DFT results

Formula; Space group; Functional; Theoretical bandgap energy [eV]
Li2MgCdSb2; P-4m2; HSE; 1.59